Calculated properties

With r2SCAN-D4/SMD//B3LYP-D4, we obtain for the aqueous cleavage of the Ge-H bond of GeH(GeH3)2-H (a cluster model of germanium) by HO2⁻ (keeping its O-O bond) (3 further explicit waters, etchant at 1 mol/L, direct path with no adduct) (remark: this method missed its lab check; ωB97M-V's barriers for Ge and SiGe are far above those from measured etch rates) a Gibbs free energy barrier at 25 °C (largest rise from the reactants or any preceding minimum) of 105.7 kJ/mol and a log₁₀(k_TST/s⁻¹) per bond (25 °C, [etchant] = 1 M) of -5.7. With LAK on r2SCAN geometries, we obtain for a Ga atom (neighbours O at 1.82, 1.91 and 1.99 Å; nearest metal Zn at 2.81 Å; 2.94 Å from the defect) with the most spin in its sphere at an O vacancy holding one H (charge 0; as H on metal; the missing O was bonded to 2 Ga and 1 Zn; nearest metals Ga at 1.8 Å, Zn at 2.0 Å, Ga at 2.9 Å, Zn at 3.0 Å and Zn at 3.1 Å) in amorphous Ga-Zn oxide (Ga:Zn = 1:1) (remark: not checked against measurements; a learned potential made the glass; the isotropic part lacks core polarization; this form is never the stable one in HSE06) an A_iso(⁶⁹Ga) of 2382 MHz, a ⁶⁹Ga principal hyperfine coupling (smallest in magnitude) of 2307 MHz, an intermediate-magnitude principal component of the gallium-69 hyperfine interaction of 2309 MHz and a principal ⁶⁹Ga hyperfine coupling constant of largest magnitude of 2531 MHz. Calculations on the fragmentation of gaseous BH₂(SiH₃) into BH₂ and SiH₃⁻ upon electron capture with r2SCAN-D4//ωB97X-D3(BJ) (remark: not checked against measurements) yield a thermodynamic threshold (T = 0 K) of 2.13 eV. Calculations on a magnesium-for-gallium substitution in ordered Ga₀.₁₂₅Al₀.₈₇₅N in #8 (chemically ordered alloy) with r2SCAN yield a nearest-neighbour Mg–N distance, charge state 0 of 1.99 angstrom, a Mg displacement from the ideal lattice site, charge state 0 of 0.10 angstrom, a nearest-neighbour Mg–N distance, charge state -1 of 2.02 angstrom and a Mg displacement from the ideal lattice site, charge state -1 of 0.02 angstrom. With r2SCAN on HSE06 geometries, we obtain for interstitial H in hexagonal La2O3 in P-3m1 (charge 0, spin 1/2, about D3d symmetry, nucleus: La with 7 O at 2.37 to 2.74 Å and 1 H at 2.74 Å, 2.74 Å from the atom with the most spin, mean of 6 alike) (remark: this charge is never the stable one; the isotropic part lacks core polarization) an A_iso(¹³⁹La) of -18.0 MHz and an anisotropic ¹³⁹La hyperfine coupling constant b (A∥ = a + 2b) of 0.62 MHz. Calculations on a pair made of a boron-for-carbon substitution and the carbon self-interstitial in 4H-SiC in #186 (4H polytype, charge 0, spin 1/2, on the quasi-cubic site of C, about Cs symmetry, nucleus: C with 4 Si at 1.85 to 1.89 Å, 2.8 Å from the atom with the most spin, mean of 2 alike) with r2SCAN on HSE06 geometries (remark: this charge is never the stable one) yield an atomic spin population (Voronoi partitioning) of 0.019 electrons. Calculations on the reaction H* + H* → H2(g) (recombinative desorption) at two bonded surface atoms (Ge-H and Ge-H) on Si(110):H (1.25 nm² simulation cell) with r2SCAN+rVV10 (remark: other bonds change too; the surface rearranged as it relaxed) yield a R(H-H) in the transition-state geometry, new bond of 1.14 angstrom, a transition-state interatomic distance of the Ge–H bond broken in the reaction, smaller of two values of 1.69 angstrom, a TS bond length of the longer of the two Ge–H bonds that are cleaved of 2.03 angstrom and a lower limit of the transition-state imaginary frequency of 1225 1/cm. Calculations on dicarbonyl(methylcyclopentadienyl)(nitrosyl)molybdenum adsorbed on a full inhibitor layer of acetylacetone (enol) (bound by Hacac + OH* → C5H7O2* + H2O; 3.6 per nm²) on non-crystalline Al₂O₃ with 7.2 surface OH groups per square nanometer (1.11 nm² periodic slab model) with transition-state theory on HSE06-D3(BJ)//r2SCAN+rVV10 (remark: not checked against measurements; one patch of a glass that a learned potential made; the slab has a lower form; with estimated vibrations) yield an Arrhenius activation energy E_a,des for desorption of the intact molecule, T = 250 °C of 0.54 eV, a log10(k_des/s⁻¹) for molecular desorption at 150 °C of 11.4 and a log10(k_des/s⁻¹) for molecular desorption at 250 °C of 12.7. With RPBE, we obtain for a single adsorbed Cu atom on Cu(111) surface-alloyed with Sn to 25% of the top layer (remark: the same calculation in r2SCAN+rVV10 missed its lab check on metal adatoms; the added element's arrangement is assumed) a ΔE_ads from the free atom (negative = exothermic) of -2.250 eV. With LAK on r2SCAN geometries, we obtain for an O atom (neighbours Ga at 1.86 Å (which has 4 O), Ga at 1.91 Å (4 O), Zn at 1.98 Å (4 O), Ga at 2.29 Å (6 O); 3.93 Å from the defect) at interstitial H (charge -1; as H on metal; nearest metals In at 1.7 Å, Zn at 1.9 Å, Ga at 2.3 Å, Ga at 2.9 Å and In at 3.3 Å) in amorphous In-Ga-Zn-O (In:Ga:Zn = 1:3:2) (remark: such values missed their lab check; a learned potential made the glass; usually not the lowest form at this charge) a ¹⁷O NMR quadrupolar coupling parameter C_Q of 3.25 MHz and an asymmetry parameter of the nuclear quadrupole interaction of 0.34. Calculations on SiGe (F-43m) with Al on 3.7% of the Si sites (8.7×10²⁰ cm⁻³) (ordered alloy, periodic array of neutral dopants, at the undoped r2SCAN lattice, no spin-orbit coupling) with HSE06 on r2SCAN geometries (remark: this method missed its lab check) yield a calculated shift in band-gap energy when the undoped host is given as many holes, balanced by a uniform negative background charge of -0.012 eV, an optical effective mass of the undoped host with the same number of holes in a jellium background of 0.326 m0 and a bare plasma energy of the undoped host with the same number of holes in jellium of 1.92 eV. Calculations on the dissociative attachment process e + ZrCl(NH₂)₃ → Cl⁻ + Zr(NH₂)₃ in the gas phase with PBE0-D3(BJ)//ωB97X-D3(BJ) (remark: not checked against measurements) yield a thermodynamic threshold (T = 0 K) of 1.65 eV. Calculations on the reaction Ti* + 2 AlCl3(g) → [2 Al in Ti's place, with 2 Cl adsorbed]* + TiCl4(g) at a top Ti atom (originally bonded to 5 O) on bare rutile TiO2(110) (1.15 nm² cell) with r2SCAN+rVV10 (remark: not checked against measurements; sensitive to the slab's thickness; the new atom lies far from the old one's site) yield a reaction energy of the conversion of -3.44 eV. Calculations on the reaction Hf-O + H2O → Hf-OH + H-O of one molecule with one Hf-O bond in amorphous HfO2 (at one 2.48 Å bond picked as typical, with the attacked Hf bonded to 7 O, and the leaving O to 3 Hf at angles of 96° and 138° to the bond) with r2SCAN+rVV10 (remark: barely checked against measurements; a learned potential made the glass; other bonds change too; probably about 0.2 eV too low, to judge by coupled cluster on molecules; the search is unsure in glasses with a metal; includes the molecule's move from another atom, where it may react more easily; next to no barrier is left with zero-point energy) yield a ΔE‡ relative to the molecule's lowest minimum beside the bond of 0.01 eV. With ωB97M-V//ωB97X-D3(BJ), we obtain for the Mg + F dissociation channel of the isolated MgF molecule (remark: not checked against measurements) a bond dissociation energy (BDE) at 0 K of 4.26 eV. With r2SCAN-D4/SMD//B3LYP-D4, we obtain for F⁻ attack on an Y(OH)F(H₂O)-OY(OH)₂(H₂O) cluster representing Y₂O₃ with Y–O bond rupture in aqueous medium (1 M etchant, 3 more waters treated explicitly, bond from the metal to the incoming group forms first) (remark: this method missed its lab check; includes the metal's uptake of water; the metal may hold too few waters; forms with a further bridge, which can be much lower, were left out) a Gibbs free energy of the reactant complex relative to the separated reactants at 25 °C of -39.3 kJ/mol, a Gibbs free energy of the first transition state (Y-F bond formation) relative to the separated reactants at 25 °C of -28.5 kJ/mol, a ΔG(INT) relative to isolated reactants (bond unbroken, new metal-bound group other than H₂O, T = 25 °C) of -81.9 kJ/mol, a ΔG of TS2 vs. separated reactants (Y–O cleavage, 25 °C) of -44.5 kJ/mol and a ΔG of the product complex vs. separated reactants (25 °C) of -47.6 kJ/mol. With HSE06, we obtain for a single Pd atom adsorbed on a suspended h-BN monolayer (remark: such sites, shapes and spins missed their lab check) a total magnetic moment (spin only) in charge state -1 of 1 μ_B, a nearest-neighbour Pd–B distance in charge state -1 of 2.09 angstrom and a Pd Bader charge, charge state -1 of -0.59 e. Calculations on the gas-phase reaction Hf(NMe2)(OMe)3 → Hf(NMe2)(OMe)2 + OMe with CCSD(T)//PBE0-D3(BJ) (remark: not checked against measurements) yield a BDE at 298 K of 495.3 kJ/mol. With HSE06 on r2SCAN+rVV10 geometries, we obtain for Zr-doped wurtzite Al₀.₇₅Sc₀.₂₅N with Zr on 12.5% of cation sites and charge-compensating vacancies on 4.17% of cation sites (no applied stress, one quasirandom Al₂₈Sc₁₂Zr₆N₄₈ supercell, lowest-energy route found for polarity inversion of 48 f.u., path unconstrained) a calculated band gap (at the transition state) of 3.12 eV. Calculations on Si3Ge (P-4m2) with P on 2.08% of the Si sites (7.5×10²⁰ cm⁻³) (ordered alloy, periodic array of neutral dopants, site beside 4 Si, at the undoped r2SCAN lattice, site symmetry -42m, no spin-orbit coupling) with HSE06 on r2SCAN geometries (remark: not checked against measurements; another form is close in energy, and other methods may prefer it) yield a free-electron density normalized to the dopant density (n/N_dop) of 1. With PBEsol, we obtain for Pca2_1 Hf₀.₅Zr₀.₅O₂:(La,Al) with 6.25% La and 6.25% Al on the cation sublattice and 3.12% charge-compensating V_O on the O sublattice (σ = 0, Hf₁₄Zr₁₄La₂Al₂O₆₂ SQS (one configuration), monodomain, direction 1 = longest axis, direction 3 = +P defined from the fluorite structure) (remark: not checked against measurements; the polar phase is strongly distorted) a piezoelectric strain constant d33 of -3.1 pm/V, a piezoelectric strain constant d31 of 2.8 pm/V, a piezoelectric strain constant d32 of -6.0 pm/V, a piezoelectric strain constant d15 of -1.4 pm/V, a piezoelectric strain constant d24 of 16.1 pm/V and a d33,f with in-plane substrate clamping, along c of -4.37 pm/V. With r2SCAN+rVV10, we obtain for one Pt atom on free-standing monolayer 1H-MoTe2 with one Te vacancy in the upper face (where it lands from below) a net Bader charge of Pt of -0.49 e, a Hirshfeld moment on Pt of 0.00 μ_B, a net magnetic moment (spin) of 0 μ_B, a closest Pt–Te distance of 2.51 angstrom and a closest Pt–Mo distance of 2.80 angstrom. Calculations on a technetium-for-silicon substitution in quartz (SiO₂) in #154 (charge +2, spin 1/2, about C2 symmetry, nucleus: O with 1 Si at 1.74 Å and 1 Tc at 1.74 Å, 1.74 Å from the atom with the most spin, mean of 2 alike) with HSE06 yield a smallest-magnitude principal value of the ¹⁷O hyperfine tensor of 10.1 MHz, an oxygen-17 hyperfine interaction tensor eigenvalue with the middle absolute value of 13.3 MHz, a ¹⁷O principal hyperfine coupling constant (largest in magnitude) of -48.9 MHz and a core spin-polarisation contribution to A_iso(¹⁷O) of 13.9 MHz. With r2SCAN on r2SCAN+rVV10 geometries, we obtain for a Cl atom (bonded to Ga of the surface) of reacted Si2Cl6 (split into Cl5Si2 (on O) and Cl (on Ga)) on amorphous InGaZnO4 with 6.9 OH per nm² (coverage 0.86 per nm²) (remark: one small patch, and a learned potential made the glass; the surface is metastable, as it has a lower form; other products may be lower) a ground-state QTAIM charge of Cl of -0.63 e, a QTAIM charge of Cl in the presence of the core hole, including the hole's charge of 0.08 e and an adsorbate's uptake of Bader electrons in response to core ionisation (overstates the charge transfer) of 0.24.